DFT results

Crystal  System  Functional  Remark  Base-10 logarithm of the diffusivity in m²/s at 25 °C  Base-10 logarithm of the diffusivity in m²/s at 100 °C  Base-10 logarithm of the diffusivity in m²/s at 400 °C
an extra F atom in amorphous Ti37Al27C36  mean over cells, no tunneling  PBEsol + harmonic transition-state theory on rescaled r2SCAN geometries and vibrations  not checked against measurements; a site's energy may be too low, if the glass itself settled; a cell of the glass isn't fully settled; the settled glass's own saddles weren't calculated, which makes the barrier unsure; a most stable site has a host atom moved to another place, and a lower one may have been missed; the glass itself settled at a site, which makes this unsure; for H in metallic glasses such barriers are mostly above the measured ones; a learned potential made the glass; may be off by several orders of magnitude  -32.3  -27.2  -18.1